formula	space group	method	E_f [eV per atom]
Cu2Ru	I4/mmm	PBEsol	0.2